Calculated properties

Compound; Symmetry; System; Method; Remark; Result
Se2 Te1 Zn3; #157; -; GGA-PBEsol; -; orientationally averaged effective hole mass (harmonic average) 0.232 mₑ
Al4B3P3As4; R3m; +0.75% uniaxial strain along [0001]; AK13; -; orientationally averaged effective hole mass (harmonic average) 0.357 mₑ
Li1 Na1 O6 Ta2; #38; -; r²SCAN+rVV10; -; orientationally averaged effective hole mass (harmonic average) 1.610 mₑ
S2 Se1 Y2; #166; -; rev-vdW-DF2; -; "orientationally averaged effective hole mass (harmonic average) 1.064 mₑ; Voigt–Reuss–Hill shear modulus 16.46 GPa; E_VRH 42.33 GPa; elastic constant C11 95.34 GPa; elastic constant C12 27.85 GPa"
calcium stannate (CaSnO₃); #148; (0001) in-plane biaxial strain of -3%; GLLB-SC; doubtful; orientationally averaged effective hole mass (harmonic average) 2.779 mₑ
Ca1 Cu2 O2; #141; -; optB88-vdW; -; orientationally averaged effective hole mass (harmonic average) 0.551 mₑ
As3 B6 P1 Sb2; #156; -; GAM; -; "orientationally averaged effective hole mass (harmonic average) 0.309 mₑ; Voigt–Reuss–Hill shear modulus 121.1 GPa; E_VRH 273.7 GPa; elastic constant C11 293.2 GPa; elastic constant C12 42.65 GPa"
Ba1 Hf1 S4 Sr1; #65; -; GGA-PBEsol; doubtful; orientationally averaged effective hole mass (harmonic average) 0.821 mₑ
B1 Ga1 N2; #115; +2% strain along [110], no Poisson relaxation; SCAN+rVV10; doubtful: the result may have an error that comes from the set-up or the analysis; orientationally averaged effective hole mass (harmonic average) 0.539 mₑ
Br4 Na2 Zn1; #65; (001) in-plane biaxial strain of -1%; r²SCAN; doubtful; orientationally averaged effective hole mass (harmonic average) 3.309 mₑ
iodine trichloride (ICl₃); #2; -; r²SCAN+D3(BJ); -; orientationally averaged effective hole mass (harmonic average) 2.045 mₑ
Al2 Ga1 N3; #156; -; GGA-PBEsol; doubtful; orientationally averaged effective hole mass (harmonic average) 0.573 mₑ
Bi2Se2S; R3m; -; r²SCAN+rVV10; -; "orientationally averaged effective hole mass (harmonic average) 0.489 mₑ; Voigt–Reuss–Hill shear modulus 21.13 GPa; E_VRH 52.81 GPa; Poisson's ratio ν_H in the Hill approximation 0.249"
Se3 Te2; #9; (001) in-plane biaxial strain of +2.4%; rev-vdW-DF2; -; "orientationally averaged effective hole mass (harmonic average) 0.807 mₑ; strain energy 1.060 meV/atom; average of the two in-plane principal stresses (tension taken as positive) 0.243 GPa"
Cs2 Hg1 Se2; #12; using the Cs₂HgPo₂ cell parameters; mTASK; doubtful: a control may not isolate what it is meant to, or may not be quite as described; orientationally averaged effective hole mass (harmonic average) 2.860 mₑ
Ag1 Al2 Au1 S4; #17; -; TASK; doubtful; orientationally averaged effective hole mass (harmonic average) 1.335 mₑ
O5 Sc2 Sr2; #123; -3% [100] uniaxial strain; mBJ; doubtful; orientationally averaged effective hole mass (harmonic average) 1.354 mₑ
carbon diselenide (CSe₂); #136; under 3 GPa pressure; HLE17; doubtful; orientationally averaged effective hole mass (harmonic average) 0.678 mₑ
rhombohedral Lu₆MoO₁₂; #148; -; r²SCAN; doubtful; orientationally averaged effective hole mass (harmonic average) 2.090 mₑ
HgMn2Zn2STe4; P1; -; HLE16; -; "orientationally averaged effective hole mass (harmonic average) 0.408 mₑ; largest local spin magnetic moment μ_spin 4.552 μ_B"
C₅H₈Te₃; #15; -; optB88-vdW; -; orientationally averaged effective hole mass (harmonic average) 1.419 mₑ
Cd1 F6 Ga1 In1; #149; -; r²SCAN; -; "orientationally averaged effective hole mass (harmonic average) 1.409 mₑ; optical transition energy (median) 7.425 eV"
Al2 Lu1 O6 Y1; #164; -; GGA-PBEsol; -; "orientationally averaged effective hole mass (harmonic average) 1.219 mₑ; optical transition energy (median) 10.03 eV"
Cd3 Te5 Zn2; #119; -; TASK; -; orientationally averaged effective hole mass (harmonic average) 0.280 mₑ
C₆H₈Br₄Hg₂N₂; #2; using the C₆H₈Cl₄Hg₂N₂ cell parameters; r²SCAN+D4; -; orientationally averaged effective hole mass (harmonic average) 1.202 mₑ
CO2; Pnma; -; PBEsol+D3(BJ); -; orientationally averaged effective hole mass (harmonic average) 3.772 mₑ
cadmium metasilicate (CdSiO₃); #14; -1% [010] uniaxial strain; HSEsol; doubtful; orientationally averaged effective hole mass (harmonic average) 5.653 mₑ
Hg1 Mg1 Te2; #31; -0.75% [010] uniaxial strain; PBEsol+D3; -; orientationally averaged effective hole mass (harmonic average) 0.443 mₑ
LaSn2BiO6; R-3; +1.5% uniaxial strain along [11-20], other dimensions held; GGA-PBEsol; doubtful; orientationally averaged effective hole mass (harmonic average) 1.727 mₑ
C₁₄H₈O₂; #14; under 0.5 GPa pressure; r²SCAN; doubtful; orientationally averaged effective hole mass (harmonic average) 6.218 mₑ
C₆H₂₂N₂O₆P₂; #14; -; r²SCAN+D3(BJ); doubtful; orientationally averaged effective hole mass (harmonic average) 5.824 mₑ
Ga1 K1 Te2; #66; -; GGA-PBEsol; doubtful; orientationally averaged effective hole mass (harmonic average) 0.831 mₑ